DFT results

hexagonal SiC (carborundum) (P6₃mc, #186), Si_C at the Si core of the basal 30° Shockley partial, 4H polytype, Burgers vector 1/3⟨1-100⟩, line along ⟨11-20⟩, glide plane (0001), core structure: glide set, with its core atoms paired along the line, one defect per 12.3 Å of line | HSE06 on r²SCAN geometries (remark: the same calculation in r2SCAN missed its lab check in Si) | binding energy to the dislocation (positive if they attract, charge 0): 1.41 eV
cubic Si (elemental silicon) (Fd3̄m, #227), Cr_i at the Frank partial (vacancy type), Burgers vector 1/3⟨111⟩, line along ⟨110⟩, fault plane (111), core structure: 5/7 ring, with every atom fourfold, one defect per 15.4 Å of line | dielectric-dependent r²SCAN hybrid on r²SCAN geometries (remark: the same calculation in r2SCAN missed its lab check) | binding energy to the dislocation (positive if they attract, charge +1): 0.51 eV
cubic GaSb (gallium(III) antimonide) (F4̄3m, #216), Be_Ga at the Sb core of the 90° Shockley partial dislocation, Burgers vector 1/6⟨112⟩, line along ⟨110⟩, glide plane (111), core structure: glide set, with the double-period reconstruction, one defect per 17.3 Å of line | DFT (r2SCAN) (remark: this method missed its lab check in Si; includes the potential of a charged line, which depends on the cell) | binding energy to the dislocation (positive if they attract, charge -1): 0.31 eV
cubic Ge (germanium) (Fd3̄m, #227), Ge-site Pb impurity at the 90-degree Shockley partial dislocation, Burgers vector 1/6⟨112⟩, line along ⟨110⟩, glide plane (111), core structure: glide set, with the double-period reconstruction, one defect per 16.1 Å of line | HSE06 on r²SCAN geometries (remark: the same calculation in r2SCAN missed its lab check in Si; an electronic state is unsure) | binding energy to the dislocation (positive if they attract, Fermi level 0.04 eV above the valence band): 0.49 eV | binding energy to the dislocation (positive if they attract, Fermi level 0.61 eV above the valence band): 0.49 eV